Calculated properties

[HSE06 hybrid DFT] Sr₄GeS₅ (space group I4, #79), at 2 GPa: theoretical electronic band gap = 3.05 eV
[GGA-PBEsol] Pd5Al3 (space group Cmmm): theoretical electronic band gap = 0.00 eV
[TM] Pd₄AuIn (space group C2/m, #12): theoretical electronic band gap = 0.00 eV
[GGA-PBEsol] Y₄S₄TeSe (space group C2/m, #12): theoretical electronic band gap = 1.66 eV
[r2SCANh] ordered Hf₀.₅Zr₀.₅S₂ (space group P2/m, #10), -1.6% biaxial strain in the (001) plane: theoretical electronic band gap = 1.57 eV
[PBE0+SOC] BeCd₂ZnTe₄ (space group R3m, #160), +3% biaxial strain in the (0001) plane: theoretical electronic band gap = 2.18 eV
[r2SCAN+D3(BJ)-ATM+SOC] Cu₂CaGeTe₄ (space group I4̄2m, #121), -2.4% biaxial strain in the (100) plane: theoretical electronic band gap = 0.56 eV
[GW (G₀W₀@PBE)] ZnS (space group P3m1, #156): theoretical electronic band gap = 3.36 eV; vs experimental value: ZnS (β, zincblende, F-43m): band gap 3.84 eV
[CAM-B3LYP] Li₃TaTe₄ (space group P4̄3m, #215): theoretical electronic band gap = 5.10 eV
[B1WC] In₅GaP₄Sb₂ (space group C222, #21), +1% uniaxial strain along [010], other dimensions held: theoretical electronic band gap = 0.52 eV
[HISS] SC16 GaAs (space group Pa-3), +0.75% biaxial strain in the (111) plane: theoretical electronic band gap = 0.27 eV; vs experimental value: unstrained GaAs (ZnS type, F-43m): band gap 1.35 eV (298 K)
[r2SCAN meta-GGA] Cu₂SiS₃ (space group Cmc2₁, #36): theoretical electronic band gap = 1.54 eV; vs experimental value: Cu2SiS3 (phase not stated): band gap 2.56 eV